formula  case  method  remark  thermodynamic energy threshold E_thr at 0 K [eV]
dipolar dissociation (DD) channel e⁻ + H2CS → S⁻ + [CH2]⁺ + e⁻ (gas phase)  -  r2SCAN-D4//ωB97X-D3(BJ)  not checked against measurements  13.81
gas-phase dissociative ionization e⁻ + BCl2(acac) → BCl(acac)⁺ + Cl + 2 e⁻  acac: acetylacetonato  r2SCAN-D4//ωB97X-D3(BJ)  not checked against measurements  9.50
gas-phase dissociative ionization e⁻ + GeEt3Cl → GeEt3⁺ + Cl + 2 e⁻  -  PBE0-D3(BJ)//ωB97X-D3(BJ)  not checked against measurements  10.51
the gas-phase dissociative ionization e⁻ + RhO(OH) → RhO + OH⁺ + 2 e⁻  -  ωB97M-V//ωB97X-D3(BJ)  not checked against measurements  16.01
gas-phase electron-impact dissociative ionization SbHF2 + e⁻ → F⁺ + SbHF + 2e⁻  -  CCSD(T)//ωB97X-D3(BJ)  not checked against measurements  22.03
the gas-phase dissociative ionization e⁻ + SnCl2Br → SnClBr⁺ + Cl + 2 e⁻  -  B2GP-PLYP-D3(BJ)//ωB97X-D3(BJ)  not checked against measurements  11.51
gas-phase negative ion formation via e⁻ + PO2F → POF⁻ + O  -  PBE0-D3(BJ)//ωB97X-D3(BJ)  not checked against measurements  3.79
the gas-phase dissociative electron attachment e⁻ + SF4Cl → SF3Cl + F⁻  -  ωB97M-V//ωB97X-D3(BJ)  not checked against measurements  -1.51